First-principles data

TaHfSe in P4/nmm by isotropic Eliashberg theory in PBEsol → isotropic Eliashberg T$_{c}$ 0.8 K
SrPdGe3 in I4mm by isotropic Eliashberg theory in PBEsol → isotropic Eliashberg T$_{c}$ 0.5 K [experiment: superconducting temperature 1.5 K (BaNiSn3 type, polycrystal, resistivity)]
PtBaSi$_{3}$ in I4mm by isotropic Eliashberg theory in r2SCAN → isotropic Eliashberg T$_{c}$ 2.2 K [experiment: superconducting temperature 2.25 K (BaNiSn3 type)]
Sr2Ir5B4 in Fmmm by isotropic Eliashberg theory in r2SCAN → isotropic Eliashberg T$_{c}$ 6.7 K
NiSrN in P4$_{2}$/mmc by isotropic Eliashberg theory in PBEsol → isotropic Eliashberg T$_{c}$ 0.0 K
Zr4PdP in P4/mcc by isotropic Eliashberg theory in PBEsol → isotropic Eliashberg T$_{c}$ 1.3 K
CuPdH in P4/mmm by isotropic Eliashberg theory in PBEsol → isotropic Eliashberg T$_{c}$ 0.0 K
SnAuAs in P2$_{1}$3 by isotropic Eliashberg theory in PBEsol → isotropic Eliashberg T$_{c}$ 0.0 K
LaIrGe in I41md by isotropic Eliashberg theory in PBEsol → isotropic Eliashberg T$_{c}$ 2.0 K [experiment: superconducting temperature 1.64 K (tI12 (LaPtSi))]
Zn$_{2}$Sc in P6$_{3}$/mmc by isotropic Eliashberg theory in PBEsol → isotropic Eliashberg T$_{c}$ 1.3 K
rock-salt HfC in Fm$\bar{3}$m by isotropic Eliashberg theory in PBEsol → isotropic Eliashberg T$_{c}$ 0.0 K
AuSb2 in Pa-3 by isotropic Eliashberg theory in PBEsol → isotropic Eliashberg T$_{c}$ 0.2 K [experiment: superconducting temperature 0.58 K]
LiZr2PTe2 in R-3m by isotropic Eliashberg theory in PBEsol → isotropic Eliashberg T$_{c}$ 0.0 K
TcRe$_{3}$ in Pm$\bar{3}$m by isotropic Eliashberg theory in PBEsol → isotropic Eliashberg T$_{c}$ 10.0 K
BaCdGe in P-6m2 by isotropic Eliashberg theory in PBEsol → isotropic Eliashberg T$_{c}$ 0.1 K
ZnPtY$_{2}$ in Fm$\bar{3}$m by isotropic Eliashberg theory in PBEsol → isotropic Eliashberg T$_{c}$ 0.1 K
Tc$_{2}$LiB$_{2}$ in P4/mbm by isotropic Eliashberg theory in PBEsol → isotropic Eliashberg T$_{c}$ 0.0 K
CaYPd2 in Fm-3m by isotropic Eliashberg theory in PBEsol → isotropic Eliashberg T$_{c}$ 0.0 K
Au$_{2}$Sr in Imma by isotropic Eliashberg theory in PBEsol → isotropic Eliashberg T$_{c}$ 0.0 K
YRhBi in F-43m by isotropic Eliashberg theory in PBEsol → isotropic Eliashberg T$_{c}$ 1.2 K
GaZr$_{2}$ in I4/mcm by isotropic Eliashberg theory in PBEsol → isotropic Eliashberg T$_{c}$ 1.6 K [experiment: superconducting temperature 0.38 K (C16)]
Ti$_{2}$CaN$_{3}$ in Immm by isotropic Eliashberg theory in r2SCAN → isotropic Eliashberg T$_{c}$ 0.4 K
C15 Pt$_{2}$La in Fd$\bar{3}$m by isotropic Eliashberg theory in r2SCAN → isotropic Eliashberg T$_{c}$ 0.0 K [experiment: superconducting temperature 0.46 K]
Be$_{2}$Li$_{3}$GeSi in R3m by isotropic Eliashberg theory in PBEsol → isotropic Eliashberg T$_{c}$ 3.3 K
LaIr3Zn2 in P6/mmm by isotropic Eliashberg theory in PBEsol → isotropic Eliashberg T$_{c}$ 5.7 K
Rh2Pd2Be3Al in P4/mmm by isotropic Eliashberg theory in PBEsol → isotropic Eliashberg T$_{c}$ 0.0 K
Cu$_{4}$PtSc in F$\bar{4}$3m by isotropic Eliashberg theory in PBEsol → isotropic Eliashberg T$_{c}$ 0.1 K
RhSr$_{2}$H$_{6}$ in Fm$\bar{3}$m by isotropic Eliashberg theory in r2SCAN → isotropic Eliashberg T$_{c}$ 0.0 K
MoAs in P$\bar{6}$m2 by isotropic Eliashberg theory in PBEsol → isotropic Eliashberg T$_{c}$ 0.0 K
Au$_{4}$Hf in I4/m by isotropic Eliashberg theory in PBEsol → isotropic Eliashberg T$_{c}$ 0.0 K
AgCu$_{4}$Zr in F$\bar{4}$3m by isotropic Eliashberg theory in PBEsol → isotropic Eliashberg T$_{c}$ 1.0 K
MoScC$_{2}$ in R$\bar{3}$m by isotropic Eliashberg theory in PBEsol → isotropic Eliashberg T$_{c}$ 14.0 K